DFT results

antifluorite Li2Te, (111) face, 7.4 Å film by PBE+D3(BJ)+SOC -> IP 4.30 eV
NiAg2Al3 intermetallic [P4/mmm], neutral H interstitial defect, 24-atom cell by PBE -> electronic density of states near the Fermi level (within about 0.4 eV) 0.299 states/eV per atom
Hf2CuAl3 [R-3m], Pb substituting for Al, 1 in 12 by LDA -> electronic density of states near the Fermi level (within about 0.4 eV) 0.643 states/eV per atom
Nb3W intermetallic [Fm-3m] by PBE -> a-axis length 6.533 angstrom, density 11.02 g cm⁻³, average nearest-neighbor distance ⟨d_NN⟩ 2.829 angstrom, shortest nearest-neighbor distance 2.829 angstrom